Simulation summary

Q: What does PBEsol on HSE06 geometries give for Hf on Si's site in beta-Si3N4 (P63/m) (charge -1, spin 1/2, about Cs symmetry, nucleus: N with 3 Si at 1.72 to 1.76 Å, 3.19 Å from the atom with the most spin)?
A: The ¹⁴N isotropic hyperfine coupling constant is 32.2 MHz, the ¹⁴N anisotropic hyperfine constant b (A∥ = a + 2b) is 1.72 MHz, the ¹⁴N quadrupole coupling constant e²qQ/h is -1.91 MHz and the Voronoi spin population of the atom is 0.061 electrons.